HSE06 ΔSCF on r²SCAN+rVV10 geometries predicts that a surface Al atom (bonded to 3 N and F; 1.8 Å below the adsorbate-free surface's top heavy atom; one of 2 alike) beside intact adsorbed EtOH on AlN(0001) with a 3:4 ratio of adsorbed F to top-layer Al (coverage 1.00 per nm²) (remark: its lab check passed, but had no case like this; the slab has an unscreened polarization field; the slab's own field lowers the top's lines by roughly 0.55 eV against the substrate's; a bond of the surface opens) has an Al 2p3/2 chemical shift referenced to the substrate's own Al 2p3/2 line of 1.04 eV.
RPBE//r²SCAN+rVV10 gives the reaction Si* + SnCl4(g) → [1 Sn in Si's place]* + SiCl4(g) at a top Si atom (originally bonded to 4 O) on amorphous SiO2 with 1.4 free OH per nm² (1.45 nm² cell) (remark: not checked against measurements; another Si also takes a fifth neighbour, which the equation doesn't show; one patch of a glass that a learned potential made; the site is in a strained three-membered ring; the surface is metastable, as it has a lower form) an energy of reaction for the conversion of 2.28 eV.
LDA on r²SCAN+rVV10 geometries gives a free-standing (-111) film of 6 cation layers cut from monoclinic (P21/c) HfO2 (with 2 H2O taken up on each face, doped with 1 Al for Hf and 1 interstitial H per 44 Å² cell, dopants in the outermost cation layer) (remark: not checked against measurements) a solution energy E_sol of Al from corundum and H₂O, with release of monoclinic HfO₂ of 0.258 eV per Al.
DFT-LDA predicts that wurtzite Al₀.₇₅Sc₀.₂₅N alloyed with Mg and Ti at 8.33% and 8.33% of the cation sites, respectively (stress-free, one quasi-random Al28Sc12Ti4Mg4N48 cell, uniform polarization reversal through the layered hexagonal structure) (remark: the same calculation in r2SCAN+rVV10 missed its lab check; real films switch at far lower fields) has an intrinsic coercive field from the maximum slope of the switching path, forward of 5.1 MV/cm and an E_c,int from the path's maximum slope, backward direction of 4.0 MV/cm.